Calculated properties

We ran MACE-MPA-0 (machine-learned potential) on a neutral Cd vacancy (V(Cd)) in CsMg2Cd2As3 [P4mm] (32-atom cell, from the pure elements) and found that its formation enthalpy is 0.38 eV. We ran DFT-r2SCAN on a neutral C interstitial in MnCo7 [Fm-3m] (32-atom cell, Co-rich) and found that its formation enthalpy is 1.12 eV. We ran r²SCAN+SOC on a neutral Mg-on-Zr antisite (12-fold site) in MgZr6Bi2 [P31m] (27-atom cell, from the pure elements) (remark: doubtful: it includes the strain energy of another functional's geometry) and found that its formation enthalpy is 0.36 eV. When neutral antisite Bi on the Au sublattice (Bi(Au)) in CaAuBi2 [P4/nmm] (32-atom cell, from the pure elements) is calculated with DFT-PBEsol, the formation enthalpy is 0.82 eV.